Computed values

r2SCAN+rVV10 gives V_O near an interface of the Al-doped HfO2/SiO2/Si(001) stack (0.8 Å into the amorphous SiO2 from interface 2, the first interface of SiO2 with HfO2, total charge 0, reaction: Si-Si + H2O → Si-OH + H-Si) (remark: one path at one site in one model; an end point may not be fully relaxed; not checked against measurements) an energy of the initial state relative to the neutral site alone and H2O in the gas of -0.15 eV, an energy of the transition state relative to the neutral site alone and H2O in the gas of 1.42 eV and an energy of the final state relative to the neutral site alone and H2O in the gas of -1.45 eV.

RPBE gives a near-interface Si-O bond (regular, non-defective) in the SiO2/Si0.5Ge0.5(001) stack, Si0.5Ge0.5 strained to Si (0.6 Å into the Si0.5Ge0.5 from interface 1, total charge 0, reaction: Si-O + H2O → Si-OH + H-O) (remark: one path at one site in one model; not checked against measurements) an energy of the initial state relative to the neutral site alone and H2O in the gas of 0.73 eV, an energy of the transition state relative to the neutral site alone and H2O in the gas of 2.24 eV and an energy of the final state relative to the neutral site alone and H2O in the gas of 1.75 eV.